Simulation summary

| Crystal | Case | Method | Remark | Adatom adsorption energy vs. free atom, sign chosen so that positive means bound [eV] |
|---|---|---|---|---|
| single Co atom adsorbed on bare Si(100) in the p(2×2) asymmetric-dimer reconstruction | not reacted with the substrate | HSE06+D3(BJ)//r2SCAN+rVV10 | the same calculation in r2SCAN+rVV10 missed its lab check; an atom lies within the surface; the program warned about an electronic state | 2.07 |